Calculated properties

When Y4Ga2N (I4/mmm, No. 139) is calculated with r²SCAN+rVV10, the ΔEf is -0.96 eV per atom.